- Gd₃Ni (Pnma): DFT (r2SCAN) d ln M/d ln V 0.23, K 45.2 GPa
- Nb6Mn5Fe (Immm): DFT (r2SCAN) d ln M/d ln V 2.69, K 222 GPa
- Hf₂PtAl₃ (P6₃/mmc): DFT (r2SCAN) d ln M/d ln V 1.35, K 153 GPa
- Y3NiTe (C2/m): r2SCAN+rVV10 d ln M/d ln V 2.84, K 59.6 GPa
- Ti2ZnAl (P4/mmm): DFT (r2SCAN) d ln M/d ln V 0.73, K 114 GPa
- Y2AgAl3 (Cm): DFT (r2SCAN) d ln M/d ln V -0.15, K 80.0 GPa
- Sr2AlZrO6 (Fm-3m): DFT (r2SCAN) d ln M/d ln V 0.45, K 165 GPa
- ZrV4Ru5 (P4/mmm): DFT (r2SCAN) d ln M/d ln V 5.25, K 231 GPa